Simulation summary

- WAs2 in C2/m: AM05 density of states within about 0.4 eV of the Fermi energy 0.407 states/eV per atom
- Y5IrRhO12 in C2: SevenNet-0 (machine-learned potential) VRH shear modulus G 51.77 GPa, E_Hill 138.3 GPa, maximum zone-centre phonon frequency ω_max of the modelled cell 598.6 cm-1, mixing energy relative to Y₅Ir₂O₁₂ and Y₅Rh₂O₁₂ in the C2/m structure -11.18 meV atom⁻¹, ν_H 0.336, longitudinal sound velocity v_l (polycrystalline) 5.896 km s⁻¹
- V-Co compound VCo₃ in No. 221, Re at the vanadium position, 1 out of 8: DFT (PBEsol) density of states within about 0.4 eV of the Fermi energy 0.958 states/eV per atom
- BaPd6Sb4 in P-6m2, Bi substituting for Sb (9-fold site), 1 in 12: DFT (r2SCAN) energy of substitution 0.61 eV
- Ag₃PO₄ in No. 161, neutral missing Ag atom, 32-atom cell, chemical potentials of the pure elements: DFT (PBEsol) E_form 0.35 eV
- AsSe₂ in No. 5, free-standing 2D crystal, number of layers: 1: HSE03 electron affinity χ 3.29 eV
- Sr-Mg-Al compound SrMgAl₃ in No. 119, neutral missing Mg atom, 45-atom cell, chemical potentials of the pure elements: hybrid DFT (HSE06) (remark: doubtful: it includes the strain energy of another functional's geometry) E_form 1.12 eV
- V-Ru compound V₇Ru in No. 229, neutral Ru on the vanadium site (next to 2 Ru and 6 V), 32-atom supercell: DFT (r2SCAN) density of states within about 0.4 eV of the Fermi energy 1.170 states/eV per atom